DFT results

OH-terminated amorphous SiO2 (4.1 OH nm⁻²), Si atom (in C7H8OSi; bonded to O and C, and to 2 O of the surface) of the adsorbed product of the step O-H* + O-SiPh(OMe)2* → (O)2SiPh(OMe)* + MeOH (earlier: SiPh(OMe)3 binds at O-H and loses OMe as MeOH), surface coverage 0.69 nm⁻²; PBEsol ΔSCF on r2SCAN+rVV10 geometries (remark: not checked against measurements; one small patch, and a learned potential made the glass; the surface is metastable, as it has a lower form; the product may have lower forms); core-level Si 2p3/2 binding-energy shift (relative to Si bonded to 3 O and C in gaseous SiPh(OMe)3): 0.89 eV